DFT results

1. K2Sr3Ti4O11F2 in I4/mmm: HSE theoretical minimum direct energy gap 3.67 eV
2. Ca<sub>8</sub>Gd<sub>15</sub>AuO<sub>32</sub> in C2/m: r²SCAN shear modulus 40 GPa, Young's modulus E 107 GPa